1. ZrCuSn (space group No. 186), (11-20) slab, 4.4 Å film: HISS density of states within about 0.2 eV of the Fermi energy 0.460 states/eV per atom
2. MnFeAl2, (110) film, about 8 Å thick, with Ru for the outermost Fe: BEEF-vdW work function φ 4.7 eV
3. Sr3SSe2 (space group No. 164), (11-20) slab, 8.7 Å film: hybrid DFT (HSE06) electron affinity χ 1.9 eV
4. GeSeTe (space group No. 156): DFT (LDA) average volume per atom 23 Å³/atom
5. NaHCN2 (space group Pbcm), Ga substituting for C, 1 in 8: DFT (r2SCAN) substitution energy E_sub 3.8 eV
6. Ti4Mo (space group No. 11), (010) slab, 8.7 Å film: hybrid DFT (HSE06) work function φ 4.2 eV
7. La3Rh2Pt7 (space group No. 12), Vac_Rh^{0} defect, 36-atom cell, from the pure elements: DFT (r2SCAN) formation energy E_f 0.6 eV
8. Ta4W3Ir (space group No. 47), Zr_Ta defect (next to 2 Ir and 6 W), 1 in 16: DFT (PBEsol) density of states within about 0.4 eV of the Fermi energy 0.535 states/eV per atom